Relaxed structures from a DFT study of Co(CO)2 adsorbed on Si-terminated CoSi2(111) precovered with 2.7 Co per nm²

They can include metastable forms and reference structures, such as a clean host or a free molecule. Learned potentials proposed many of the starting structures, and made any amorphous part.

A slab (C2Co40O2Si72), relaxed in rev-vdW-DF2 with the first 54 atoms held:
116
Lattice="11.3475 0 0 -5.6737 9.8272 0 0 0 27.5" pbc="T T F"
Si 0 2.184 6
Si 3.783 2.184 6
Si 7.565 2.184 6
Si -1.891 5.46 6
Si 1.891 5.46 6
Si 5.674 5.46 6
Si -3.782 8.735 6
Si 0 8.735 6
Si 3.783 8.735 6
Co 1.891 1.092 6.772
Co 5.674 1.092 6.772
Co 9.456 1.092 6.772
Co 0 4.368 6.772
Co 3.783 4.368 6.772
Co 7.565 4.368 6.772
Co -1.891 7.643 6.772
Co 1.891 7.643 6.772
Co 5.674 7.643 6.772
Si 0 0 7.544
Si 3.783 0 7.544
Si 7.565 0 7.544
Si -1.891 3.276 7.544
Si 1.891 3.276 7.544
Si 5.674 3.276 7.544
Si -3.783 6.552 7.544
Si 0 6.552 7.544
Si 3.783 6.552 7.544
Si 1.891 1.092 9.088
Si 5.674 1.092 9.088
Si 9.456 1.092 9.088
Si 0 4.368 9.088
Si 3.783 4.368 9.088
Si 7.565 4.368 9.088
Si -1.891 7.643 9.088
Si 1.891 7.643 9.088
Si 5.674 7.643 9.088
Co 0 0 9.861
Co 3.783 0 9.861
Co 7.565 0 9.861
Co -1.891 3.276 9.861
Co 1.891 3.276 9.861
Co 5.674 3.276 9.861
Co -3.783 6.552 9.861
Co 0 6.552 9.861
Co 3.783 6.552 9.861
Si 0 2.184 10.633
Si 3.783 2.184 10.633
Si 7.565 2.184 10.633
Si -1.891 5.46 10.633
Si 1.891 5.46 10.633
Si 5.674 5.46 10.633
Si -3.782 8.735 10.633
Si 0 8.735 10.633
Si 3.783 8.735 10.633
Si -1.867 3.271 12.205
Si 1.905 3.269 12.185
Si 5.699 3.266 12.182
Si -3.75 6.538 12.187
Si 0.026 6.515 12.188
Si 3.807 6.538 12.192
Si -5.643 9.82 12.187
Si -1.859 9.816 12.169
Si 1.917 9.815 12.182
Co 3.79 2.177 12.927
Co 5.707 5.446 12.936
Co -3.744 8.731 12.943
Co 0.021 8.7 12.914
Co 3.808 8.737 12.939
Co 0.022 2.172 12.96
Co 7.583 2.174 12.951
Co 1.913 5.439 12.956
Co -1.874 5.455 12.975
Si 1.893 1.094 13.747
Si 5.692 1.072 13.684
Si 9.47 1.092 13.74
Si 3.812 4.369 13.738
Si 7.585 4.352 13.749
Si 1.923 7.632 13.725
Si 5.682 7.629 13.721
Si 0.012 4.355 13.75
Si -1.864 7.621 13.758
Si 3.803 2.157 15.148
Si 0.021 8.718 15.145
Si 5.698 5.473 15.247
Si -3.748 8.733 15.16
Si 0.051 2.159 15.283
Si 7.529 2.151 15.263
Si -1.868 5.492 15.308
Si 1.942 5.451 15.273
Si 3.812 8.727 15.252
Co 5.619 1.011 15.986
Co 5.691 7.635 16.03
Co 1.922 7.66 16.038
Co 1.93 1.077 16.084
Co 9.467 1.098 16.05
Co 0.031 4.357 16.065
Co 3.865 4.352 16.062
Co 7.559 4.354 16.073
Co -1.842 7.692 16.109
Si -1.885 3.275 16.696
Si 3.801 6.545 16.654
Si 11.298 0.013 16.806
Si 7.62 0.061 16.829
Si 1.882 3.328 16.827
Si 0.053 6.489 16.829
Si 7.583 6.503 16.811
Si 5.824 3.186 16.974
Si -1.863 9.811 17.291
Co 3.801 2.24 17.361
Co -3.825 8.718 17.353
Co 0.121 8.688 17.477
Co 5.779 1.079 18.392
C 0.163 9.306 19.327
C 5.8 2.144 19.776
O 0.187 8.729 20.347
O 5.802 2.83 20.706

A slab (C2Co40O2Si72, net moment 1.4 μB), relaxed in rev-vdW-DF2 with the first 54 atoms held:
116
Lattice="11.3475 0 0 -5.6737 9.8272 0 0 0 27.5" pbc="T T F"
Si 0 2.184 6
Si 3.783 2.184 6
Si 7.565 2.184 6
Si -1.891 5.46 6
Si 1.891 5.46 6
Si 5.674 5.46 6
Si -3.782 8.735 6
Si 0 8.735 6
Si 3.783 8.735 6
Co 1.891 1.092 6.772
Co 5.674 1.092 6.772
Co 9.456 1.092 6.772
Co 0 4.368 6.772
Co 3.783 4.368 6.772
Co 7.565 4.368 6.772
Co -1.891 7.643 6.772
Co 1.891 7.643 6.772
Co 5.674 7.643 6.772
Si 0 0 7.544
Si 3.783 0 7.544
Si 7.565 0 7.544
Si -1.891 3.276 7.544
Si 1.891 3.276 7.544
Si 5.674 3.276 7.544
Si -3.783 6.552 7.544
Si 0 6.552 7.544
Si 3.783 6.552 7.544
Si 1.891 1.092 9.088
Si 5.674 1.092 9.088
Si 9.456 1.092 9.088
Si 0 4.368 9.088
Si 3.783 4.368 9.088
Si 7.565 4.368 9.088
Si -1.891 7.643 9.088
Si 1.891 7.643 9.088
Si 5.674 7.643 9.088
Co 0 0 9.861
Co 3.783 0 9.861
Co 7.565 0 9.861
Co -1.891 3.276 9.861
Co 1.891 3.276 9.861
Co 5.674 3.276 9.861
Co -3.783 6.552 9.861
Co 0 6.552 9.861
Co 3.783 6.552 9.861
Si 0 2.184 10.633
Si 3.783 2.184 10.633
Si 7.565 2.184 10.633
Si -1.891 5.46 10.633
Si 1.891 5.46 10.633
Si 5.674 5.46 10.633
Si -3.782 8.735 10.633
Si 0 8.735 10.633
Si 3.783 8.735 10.633
Si -1.87 3.261 12.197
Si 1.911 3.261 12.182
Si 5.7 3.261 12.183
Si -3.76 6.54 12.181
Si 0.021 6.541 12.182
Si 3.805 6.532 12.194
Si -5.649 9.815 12.185
Si -1.869 9.815 12.168
Si 1.911 9.814 12.186
Co 3.802 2.163 12.933
Co 1.896 5.443 12.941
Co 5.708 5.443 12.943
Co -1.872 5.457 12.94
Co -3.753 8.729 12.946
Co 0.01 8.728 12.947
Co 3.803 8.729 12.937
Co 0.023 2.169 12.961
Co 7.582 2.168 12.96
Si 1.896 1.096 13.741
Si 5.703 1.096 13.741
Si 9.473 1.085 13.738
Si 0.01 4.349 13.739
Si 7.588 4.349 13.738
Si 3.798 4.37 13.709
Si 1.917 7.626 13.731
Si 5.681 7.627 13.732
Si -1.874 7.624 13.751
Si 3.802 2.167 15.156
Si -1.871 5.481 15.212
Si -3.738 8.742 15.159
Si -0.009 8.743 15.161
Si 3.803 8.71 15.245
Si 0.046 2.161 15.278
Si 7.56 2.161 15.279
Si 1.901 5.439 15.254
Si 5.703 5.439 15.258
Co 3.802 4.366 16.011
Co 1.928 7.624 16.043
Co 5.678 7.624 16.047
Co 1.931 1.086 16.079
Co 5.674 1.089 16.08
Co 9.477 1.06 16.056
Co -0.02 4.374 16.06
Co 7.626 4.374 16.059
Co -1.875 7.602 16.121
Si 3.799 6.529 16.647
Si 9.473 3.165 16.738
Si 7.645 0.012 16.821
Si 11.301 0.011 16.822
Si 1.879 3.317 16.764
Si 5.72 3.319 16.764
Si 0.046 6.532 16.785
Si 7.552 6.529 16.789
Si -1.87 9.818 17.154
Co -3.837 8.73 17.346
Co 0.092 8.73 17.347
Co 3.798 2.249 17.38
Co -1.871 5.209 17.772
C -0.587 5.072 18.962
C 8.19 5.098 18.963
O 0.175 4.921 19.818
O 7.427 4.957 19.821

A slab (C2Co40O2Si72), relaxed in rev-vdW-DF2 with the first 54 atoms held:
116
Lattice="11.3475 0 0 -5.6737 9.8272 0 0 0 27.5" pbc="T T F"
Si 0 2.184 6
Si 3.783 2.184 6
Si 7.565 2.184 6
Si -1.891 5.46 6
Si 1.891 5.46 6
Si 5.674 5.46 6
Si -3.782 8.735 6
Si 0 8.735 6
Si 3.783 8.735 6
Co 1.891 1.092 6.772
Co 5.674 1.092 6.772
Co 9.456 1.092 6.772
Co 0 4.368 6.772
Co 3.783 4.368 6.772
Co 7.565 4.368 6.772
Co -1.891 7.643 6.772
Co 1.891 7.643 6.772
Co 5.674 7.643 6.772
Si 0 0 7.544
Si 3.783 0 7.544
Si 7.565 0 7.544
Si -1.891 3.276 7.544
Si 1.891 3.276 7.544
Si 5.674 3.276 7.544
Si -3.783 6.552 7.544
Si 0 6.552 7.544
Si 3.783 6.552 7.544
Si 1.891 1.092 9.088
Si 5.674 1.092 9.088
Si 9.456 1.092 9.088
Si 0 4.368 9.088
Si 3.783 4.368 9.088
Si 7.565 4.368 9.088
Si -1.891 7.643 9.088
Si 1.891 7.643 9.088
Si 5.674 7.643 9.088
Co 0 0 9.861
Co 3.783 0 9.861
Co 7.565 0 9.861
Co -1.891 3.276 9.861
Co 1.891 3.276 9.861
Co 5.674 3.276 9.861
Co -3.783 6.552 9.861
Co 0 6.552 9.861
Co 3.783 6.552 9.861
Si 0 2.184 10.633
Si 3.783 2.184 10.633
Si 7.565 2.184 10.633
Si -1.891 5.46 10.633
Si 1.891 5.46 10.633
Si 5.674 5.46 10.633
Si -3.782 8.735 10.633
Si 0 8.735 10.633
Si 3.783 8.735 10.633
Si -1.867 3.271 12.205
Si 1.905 3.269 12.185
Si 5.699 3.266 12.182
Si -3.749 6.538 12.187
Si 0.026 6.514 12.188
Si 3.807 6.538 12.192
Si -5.643 9.82 12.187
Si -1.859 9.816 12.169
Si 1.918 9.815 12.182
Co 3.79 2.178 12.927
Co 5.708 5.446 12.936
Co -3.744 8.731 12.943
Co 0.021 8.7 12.914
Co 3.808 8.737 12.939
Co 0.022 2.172 12.96
Co 7.584 2.174 12.95
Co 1.913 5.439 12.957
Co -1.873 5.455 12.976
Si 1.893 1.094 13.747
Si 5.693 1.072 13.683
Si 9.471 1.092 13.74
Si 3.812 4.369 13.738
Si 7.585 4.352 13.749
Si 1.923 7.632 13.726
Si 5.682 7.629 13.721
Si 0.012 4.355 13.751
Si -1.864 7.62 13.758
Si 3.803 2.156 15.147
Si 0.021 8.718 15.145
Si 5.7 5.473 15.247
Si -3.747 8.733 15.16
Si 0.052 2.159 15.283
Si 7.53 2.151 15.263
Si -1.867 5.492 15.309
Si 1.943 5.45 15.273
Si 3.813 8.727 15.252
Co 5.619 1.011 15.985
Co 5.691 7.635 16.03
Co 1.922 7.66 16.038
Co 1.931 1.077 16.084
Co 9.468 1.097 16.051
Co 0.032 4.357 16.066
Co 3.867 4.351 16.063
Co 7.56 4.354 16.074
Co -1.842 7.691 16.11
Si -1.884 3.275 16.696
Si 3.802 6.545 16.654
Si 11.299 0.013 16.807
Si 7.62 0.062 16.83
Si 1.884 3.327 16.827
Si 0.054 6.489 16.83
Si 7.583 6.503 16.811
Si 5.828 3.183 16.978
Si -1.863 9.811 17.288
Co 3.804 2.239 17.36
Co -3.825 8.717 17.353
Co 0.121 8.687 17.478
Co 5.785 1.079 18.392
C 0.159 9.301 19.326
C 5.817 2.145 19.775
O 0.177 8.73 20.35
O 5.826 2.837 20.701

A slab (C2Co40O2Si72, net moment 2 μB), relaxed in rev-vdW-DF2 with the first 54 atoms held:
116
Lattice="11.3475 0 0 -5.6737 9.8272 0 0 0 27.5" pbc="T T F"
Si 0 2.184 6
Si 3.783 2.184 6
Si 7.565 2.184 6
Si -1.891 5.46 6
Si 1.891 5.46 6
Si 5.674 5.46 6
Si -3.782 8.735 6
Si 0 8.735 6
Si 3.783 8.735 6
Co 1.891 1.092 6.772
Co 5.674 1.092 6.772
Co 9.456 1.092 6.772
Co 0 4.368 6.772
Co 3.783 4.368 6.772
Co 7.565 4.368 6.772
Co -1.891 7.643 6.772
Co 1.891 7.643 6.772
Co 5.674 7.643 6.772
Si 0 0 7.544
Si 3.783 0 7.544
Si 7.565 0 7.544
Si -1.891 3.276 7.544
Si 1.891 3.276 7.544
Si 5.674 3.276 7.544
Si -3.783 6.552 7.544
Si 0 6.552 7.544
Si 3.783 6.552 7.544
Si 1.891 1.092 9.088
Si 5.674 1.092 9.088
Si 9.456 1.092 9.088
Si 0 4.368 9.088
Si 3.783 4.368 9.088
Si 7.565 4.368 9.088
Si -1.891 7.643 9.088
Si 1.891 7.643 9.088
Si 5.674 7.643 9.088
Co 0 0 9.861
Co 3.783 0 9.861
Co 7.565 0 9.861
Co -1.891 3.276 9.861
Co 1.891 3.276 9.861
Co 5.674 3.276 9.861
Co -3.783 6.552 9.861
Co 0 6.552 9.861
Co 3.783 6.552 9.861
Si 0 2.184 10.633
Si 3.783 2.184 10.633
Si 7.565 2.184 10.633
Si -1.891 5.46 10.633
Si 1.891 5.46 10.633
Si 5.674 5.46 10.633
Si -3.782 8.735 10.633
Si 0 8.735 10.633
Si 3.783 8.735 10.633
Si -1.861 3.267 12.2
Si 1.917 3.256 12.181
Si 5.704 3.256 12.182
Si -3.754 6.534 12.189
Si 0.02 6.541 12.183
Si 3.813 6.54 12.187
Si -5.653 9.821 12.189
Si -1.869 9.812 12.172
Si 1.913 9.818 12.184
Co 3.804 2.158 12.937
Co 1.905 5.443 12.915
Co 5.703 5.436 12.941
Co -3.757 8.73 12.936
Co 0.009 8.727 12.94
Co 3.798 8.734 12.945
Co 0.031 2.177 12.972
Co 7.59 2.172 12.953
Co -1.863 5.457 12.968
Si 5.71 1.089 13.735
Si 9.477 1.091 13.732
Si 0.013 4.358 13.746
Si 3.803 4.36 13.715
Si 7.594 4.355 13.729
Si 1.913 7.632 13.716
Si 5.68 7.627 13.718
Si 1.9 1.086 13.755
Si -1.878 7.625 13.754
Si 3.812 2.16 15.156
Si 1.929 5.454 15.175
Si -3.759 8.726 15.163
Si 0.015 8.729 15.161
Si 0.061 2.167 15.293
Si 7.569 2.161 15.274
Si 5.702 5.439 15.25
Si -1.851 5.49 15.292
Si 3.794 8.722 15.259
Co 9.49 1.09 16.044
Co 3.778 4.373 16.037
Co 7.606 4.36 16.042
Co 1.912 7.588 16.036
Co 5.683 7.625 16.023
Co 1.937 1.055 16.099
Co 5.694 1.082 16.068
Co 0.075 4.386 16.07
Co -1.886 7.667 16.104
Si 3.833 6.535 16.618
Si -1.858 3.274 16.665
Si 7.652 0.007 16.778
Si 1.921 3.245 16.759
Si 5.746 3.323 16.791
Si -0.034 6.547 16.83
Si 7.556 6.485 16.807
Si 5.626 9.826 16.817
Si -1.886 9.809 17.188
Co 3.851 2.219 17.366
Co -3.85 8.685 17.382
Co 0.08 8.748 17.365
Co 1.827 5.496 17.755
C 0.983 4.514 18.939
C 2.579 6.531 18.963
O 0.437 3.956 19.791
O 2.996 7.164 19.836

A slab (C2Co40O2Si72), relaxed in rev-vdW-DF2 with the first 54 atoms held:
116
Lattice="11.3475 0 0 -5.6737 9.8272 0 0 0 27.5" pbc="T T F"
Si 0 2.184 6
Si 3.783 2.184 6
Si 7.565 2.184 6
Si -1.891 5.46 6
Si 1.891 5.46 6
Si 5.674 5.46 6
Si -3.782 8.735 6
Si 0 8.735 6
Si 3.783 8.735 6
Co 1.891 1.092 6.772
Co 5.674 1.092 6.772
Co 9.456 1.092 6.772
Co 0 4.368 6.772
Co 3.783 4.368 6.772
Co 7.565 4.368 6.772
Co -1.891 7.643 6.772
Co 1.891 7.643 6.772
Co 5.674 7.643 6.772
Si 0 0 7.544
Si 3.783 0 7.544
Si 7.565 0 7.544
Si -1.891 3.276 7.544
Si 1.891 3.276 7.544
Si 5.674 3.276 7.544
Si -3.783 6.552 7.544
Si 0 6.552 7.544
Si 3.783 6.552 7.544
Si 1.891 1.092 9.088
Si 5.674 1.092 9.088
Si 9.456 1.092 9.088
Si 0 4.368 9.088
Si 3.783 4.368 9.088
Si 7.565 4.368 9.088
Si -1.891 7.643 9.088
Si 1.891 7.643 9.088
Si 5.674 7.643 9.088
Co 0 0 9.861
Co 3.783 0 9.861
Co 7.565 0 9.861
Co -1.891 3.276 9.861
Co 1.891 3.276 9.861
Co 5.674 3.276 9.861
Co -3.783 6.552 9.861
Co 0 6.552 9.861
Co 3.783 6.552 9.861
Si 0 2.184 10.633
Si 3.783 2.184 10.633
Si 7.565 2.184 10.633
Si -1.891 5.46 10.633
Si 1.891 5.46 10.633
Si 5.674 5.46 10.633
Si -3.782 8.735 10.633
Si 0 8.735 10.633
Si 3.783 8.735 10.633
Si -1.862 3.257 12.207
Si 1.911 3.253 12.187
Si 5.701 3.252 12.187
Si -3.759 6.533 12.181
Si 0.025 6.536 12.183
Si 3.805 6.536 12.194
Si -5.67 9.822 12.185
Si -1.869 9.804 12.169
Si 1.926 9.818 12.189
Co 3.801 2.153 12.942
Co 1.901 5.435 12.935
Co 5.702 5.435 12.939
Co -3.781 8.734 12.914
Co 0.032 8.73 12.927
Co 0.029 2.171 12.977
Co 7.585 2.168 12.958
Co -1.867 5.447 12.952
Co 3.795 8.726 12.956
Si 5.71 1.087 13.747
Si 9.475 1.087 13.749
Si 3.797 4.367 13.72
Si 7.592 4.353 13.737
Si -1.881 7.635 13.684
Si 1.911 7.615 13.738
Si 5.682 7.622 13.724
Si 1.893 1.079 13.758
Si 0.01 4.357 13.752
Si -3.768 8.726 15.143
Si 0.006 8.729 15.15
Si 3.805 2.156 15.161
Si 1.931 5.431 15.245
Si 0.062 2.148 15.307
Si 7.562 2.151 15.286
Si 5.694 5.438 15.256
Si -1.86 5.506 15.264
Si 3.794 8.694 15.274
Co 3.808 4.358 16.029
Co 7.606 4.354 16.047
Co 5.718 7.609 16.036
Co -1.896 7.73 15.986
Co 1.954 1.024 16.106
Co 5.685 1.065 16.084
Co 9.481 1.069 16.065
Co 0.033 4.379 16.076
Co 1.881 7.579 16.06
Si -1.86 3.271 16.692
Si 3.81 6.538 16.653
Si 1.879 3.284 16.809
Si 5.744 3.309 16.801
Si -3.723 6.468 16.835
Si 1.976 9.811 16.821
Si 5.634 9.81 16.831
Si -0.122 6.464 16.978
Si -1.875 9.81 17.294
Co 3.821 2.227 17.355
Co 0.076 8.685 17.363
Co -3.843 8.654 17.475
Co -1.921 7.548 18.39
C -3.334 8.308 19.324
C -1.032 6.963 19.775
O -3.844 8.574 20.346
O -0.456 6.591 20.704
